DFT results

r²SCAN run on CdAl4As4S in R3m finished: mean Bader basin volume (Cd) = 21.3 Å³, mean Bader basin volume (Al) = 7.3 Å³, mean Bader basin volume (As) = 38.2 Å³, mean Bader basin volume (S) = 29.3 Å³